Crystal, Space group, System, Functional, Result
hexagonal MnCoGe, -, "ε = +3% along [112̄0], all other strain components zero", r²SCAN, lowest optical phonon at the zone centre (negative if imaginary) -90.76 cm⁻¹
vanadium ditelluride (VTe₂), "P6̄m2, #187", -, PBEsol+DMFT, largest lasting moment of a d shell in the paramagnet 0.797 μB; largest instantaneous moment of a d shell 2.010 μB; mass enhancement of the quasiparticles 1.834